Calculated properties

Al1 Au2 Hf1 (100) surface in Fm-3m, No. 225, outermost layer a half layer of Au, subsurface HfAl by r2SCAN => work function φ 4.71 eV
anti-Th3P4-type Y4Sb3 (100) surface, outermost layer Sb, subsurface 2 Y by r2SCAN+rVV10 => work function φ 3.75 eV
Al3 Hf2 Rh1 (0001) surface in R-3m, No. 166, outermost layer 3 Al, subsurface Hf by r2SCAN => work function φ 4.58 eV
Se1 Zr3 (001) surface in P4_2/n, No. 86, outermost layer Zr (out of ZrSe), subsurface Se (out of ZrSe) and Zr by r2SCAN => work function φ 3.55 eV
WC-type ZrSe (10-10) surface in P-6m2, No. 187, outermost layer Se, subsurface Zr by r2SCAN => work function φ 4.53 eV
Pu2C3-type Y2C3 (110) surface, outermost layer 2 C, subsurface C by r2SCAN => work function φ 3.69 eV
Ca10 F1 Si6 (101) surface in I-42m, No. 121, outermost layer Ca, subsurface Si, Ca and Si by r2SCAN => work function φ 2.92 eV
P1 Pd5 Zn1 (001) surface in P4/mmm, No. 123, outermost layer PdZn, subsurface 2 Pd by r2SCAN => work function φ 4.44 eV
Ca5 Ga3 (110) surface in I4/mcm, No. 140, outermost layer a half layer of Ga, subsurface 2 Ca by r2SCAN => work function φ 2.93 eV
Ge1 Hf1 V1 (103) surface in I4/mmm, No. 139, outermost layer V, subsurface Ge by r2SCAN => work function φ 4.06 eV
Co3 P2 Y1 (011) surface in Pmmn, No. 59, outermost layer CoP, subsurface Co by r2SCAN => work function φ 4.18 eV
Ba2 Ge2 Te5 (001) surface in Pna2_1, No. 33, outermost layer a half layer of Te, subsurface Te and Ge by r2SCAN+rVV10 => work function φ 5.12 eV